[r2SCAN+rVV10] α-cristobalite SiO2(101) at a hydroxyl coverage of 4.9 nm⁻² (one OH per silanol Si), reaction O-Sc(C5H5)2* + H2O → O-Sc(C5H5)(OH)* + CpH (co-reactant's ligand exchange; following O-H* + ScCp3 → O-Sc(C5H5)2* + CpH; the grafted Sc is bonded to one O and one OH of the surface), simulation cell of area 1.63 nm² (remark: this method missed its lab check on barriers; the path ends above the lowest product, and the step's own rise may be far lower): largest energy rise from any state to any later state along the reaction coordinate, including product desorption = 1.49 eV
[ωB97M-V//r2SCAN+rVV10] (100) facet of HfF4, ligand transfer F* + AlCl(CH3)2 → CH3* + AlFCl(CH3), which hands CH3 to a top Hf atom (originally bonded to 6 F; already with 2 CH3 in place of as many F), cell area 1.52 nm² (remark: r2SCAN+rVV10 missed its lab check on barriers; a lower path may exist; other bonds change too; the barrier may be largely the molecule's release from another site; the product has a lower form): maximum energy climb along the path through desorption, from any state to a later one = 3.27 eV